r2SCAN-D4//ωB97X-D3(BJ) predicts that the gas-phase dissociative ionization e⁻ + Ru(acac) → Ru + acac⁺ (rearranged) + 2 e⁻ (acac: acetylacetonato) (remark: not checked against measurements; a ground state's spin is unsure; an atom's spin-orbit lowering may be too small) has a thermochemical threshold at 0 K of 11.83 eV.

r2SCAN-D4//ωB97X-D3(BJ) gives the gas-phase dipolar dissociation e⁻ + SiBr → Si⁺ + Br⁻ + e⁻ (remark: not checked against measurements) a thermochemical threshold at 0 K of 8.81 eV.

PBE0-D3(BJ)//ωB97X-D3(BJ) gives the gas-phase DEA reaction MoO2ClI + e⁻ → MoOClI + O⁻ (remark: not checked against measurements) a thermochemical threshold at 0 K of 4.46 eV.

PBE0-D3(BJ)//ωB97X-D3(BJ) predicts that the gas-phase ion-pair formation e⁻ + Ni(CO)(PMe3) → Ni(CO)⁻ + PMe3⁺ + e⁻ (remark: not checked against measurements) has a thermochemical threshold at 0 K of 8.93 eV.

B2GP-PLYP-D3(BJ)//ωB97X-D3(BJ) predicts that the gas-phase dissociative electron attachment e⁻ + ZnMe(dmae) → Zn(dmae) + CH3⁻ (dmae: 2-dimethylaminoethoxo) (remark: not checked against measurements) has a thermochemical threshold at 0 K of 3.17 eV.

r2SCAN-D4//ωB97X-D3(BJ) gives the gas-phase dissociative ionization e⁻ + nPrOH → CH2CH2OH⁺ (rearranged) + CH3 + 2 e⁻ (parent molecule: 1-propanol) a thermochemical threshold at 0 K of 9.88 eV.

CCSD(T)//ωB97X-D3(BJ) gives the gas-phase DEA reaction GeF(NH2)2 + e⁻ → Ge(NH2)2 + F⁻ (remark: not checked against measurements) a thermochemical threshold at 0 K of -0.08 eV.

B2GP-PLYP-D3(BJ)//ωB97X-D3(BJ) predicts that the gas-phase ion-pair formation e⁻ + GaH2(OMe) → GaH(OMe)⁺ + H⁻ + e⁻ (remark: not checked against measurements) has a thermochemical threshold at 0 K of 9.80 eV.

CCSD(T)//ωB97X-D3(BJ) gives the gas-phase dissociative electron attachment e⁻ + AsHF2 → AsF2 + H⁻ (remark: not checked against measurements) a thermochemical threshold at 0 K of 2.16 eV.

CCSD(T)//ωB97X-D3(BJ) predicts that the gas-phase dissociative ionization e⁻ + AlFI → AlF⁺ + I + 2 e⁻ (remark: not checked against measurements) has a thermochemical threshold at 0 K of 11.04 eV.

ωB97M-V//ωB97X-D3(BJ) gives F⁻ formation from gaseous TeF5 by electron-induced ion-pair dissociation, leaving TeF4⁺ (remark: not checked against measurements) a thermochemical threshold at 0 K of 10.53 eV.

CCSD(T)//ωB97X-D3(BJ) predicts that the fragmentation of an isolated MoO2(NH2)2 molecule into MoO2(NH2)⁻ and NH2 upon electron attachment (remark: not checked against measurements; some of this molecule's thresholds have a large triples correction) has a thermochemical threshold at 0 K of 2.08 eV.

ωB97M-V//ωB97X-D3(BJ) predicts that the gas-phase ion-pair formation e⁻ + GeH2(OH2) → GeH2⁻ + H2O⁺ + e⁻ (remark: not checked against measurements) has a thermochemical threshold at 0 K of 11.95 eV.

r2SCAN-D4//ωB97X-D3(BJ) gives the gas-phase dissociative electron attachment e⁻ + ZnEt(NiPr2) → ZnEt + NiPr2⁻ (remark: not checked against measurements) a thermochemical threshold at 0 K of 2.20 eV.

r2SCAN-D4//ωB97X-D3(BJ) predicts that the gas-phase ion-pair formation e⁻ + HfF2(NMe2)2 → HfF(NMe2)2⁺ + F⁻ + e⁻ (remark: not checked against measurements) has a thermochemical threshold at 0 K of 9.64 eV.

ωB97M-V//ωB97X-D3(BJ) gives the gas-phase electron-impact dissociative ionization e + SiH3I → SiH2I⁺ + H + 2e (remark: not checked against measurements) a thermochemical threshold at 0 K of 11.39 eV.